Computed values

At the r²SCAN+rVV10 level, an inhibitor layer of 1-hexyne (bound by BuCCH → C6H9* + ½ H2) on bare Cu(111) (1.48 nm² cell) (remark: this method missed its lab check on layers' densities and losses) shows a stepwise reaction energy per added molecule for a coverage increase from 4 to 4.7 molecules/nm² of -0.90 eV, a stepwise reaction energy per added molecule for a coverage increase from 4.7 to 5.4 molecules/nm² of -0.98 eV, a stepwise reaction energy per added molecule for a coverage increase from 5.4 to 6.1 molecules/nm² of -1.42 eV and a stepwise reaction energy per added molecule for a coverage increase from 6.1 to 6.7 molecules/nm² of 0.71 eV.